amorphous InGaZnO4 of low density (5.53 g/cm³), O atom (bonded to 1 In and 2 Ga; 3.04 Å from the defect) at an O vacancy with one H 2.7 Å away (charge -1; as H on metal; the missing O was bonded to 1 Ga and 2 Zn; the metals nearest to the vacant site are Ga at 1.4 Å, Zn at 1.8 Å, Ga at 2.9 Å, Zn at 3.4 Å and Ga at 3.7 Å) by LAK on r²SCAN geometries (remark: such values missed their lab check; a learned potential made the glass; metals trap two of the electrons, and in HSE06 such forms are almost never as stable as charge +1) → ¹⁷O quadrupole coupling constant (C_Q) 4.73 MHz